{"formula": "LaCo2In5", "sg": "Immm", "xc": "r2SCAN meta-GGA", "plasma energy ħω_p [eV]": 2.31, "Fermi velocity v_F (rms) [×10⁵ m/s]": 3.17, "resistivity–mean free path product (ρλ) [×10⁻¹⁶ Ω m²]": 32.2, "minimum plasma frequency [eV]": 1.86, "largest intraband plasma frequency [eV]": 2.57, "ρ_0λ along the best axis [×10⁻¹⁶ Ω m²]": 28.1}